Calculated properties

We ran HSE06 on the hafnium vacancy in ordered Hf0.5Zr0.5O2 (Pc, no. 7) (polar orthorhombic phase, Hf and Zr in alternate (001) planes, charge -1, spin 1/2, about C1 symmetry, nucleus: Zr with 7 O at 1.98 to 2.29 Å, 4.63 Å from the atom with the most spin) (remark: the state is in doubt) and found that its quadrupolar coupling constant of ⁹¹Zr is 27.3 MHz, its EFG asymmetry parameter η is 0.78 and its N↑ − N↓ in the atom's Voronoi cell is 0.000 electrons.
When the zirconium vacancy in monoclinic zirconium oxide (P21/c, no. 14) (charge -3, spin 1/2, about C1 symmetry, nucleus: Zr with 7 O at 2.06 to 2.28 Å, 4.08 Å from the atom with the most spin) is calculated with DD-PBE0 on HSE06 geometries (remark: this charge is never the stable one), the quadrupolar coupling constant of ⁹¹Zr is -22.4 MHz and the N↑ − N↓ in the atom's Voronoi cell is 0.007 electrons.